Simulation summary

Calculations on the $\mathrm{Zr_{Hf}}$–$\mathrm{v_{O}}$ center in polar orthorhombic hafnium oxide (Pca2$_1$, No. 29) (charge +1, spin 1/2, on the O site with 3 Hf at a mean 2.10 Å, about C1 symmetry, nucleus: Hf with 7 O at 2.04 to 2.26 Å, 6.43 Å from the atom with the most spin) with PBEsol on HSE06 geometries (remark: the electron may be partly the host's own; the isotropic part lacks core polarization) yield an isotropic ¹⁷⁷Hf hyperfine coupling a of 18.5 MHz and an axial ¹⁷⁷Hf hyperfine coupling b (A∥ = a + 2b) of 0.60 MHz.